Computed values

crystal & symmetry & theory & remark & result \\
\hline
monoclinic nickel digermanide & C2/m & PET-OMat-S (machine-learned potential) & - & bulk modulus B0 103 GPa \\
tetragonal CdMn2Ti & P4/mmm & DFT-PBEsol & doubtful & total magnetic moment per atom 0.97 μ_B/atom \\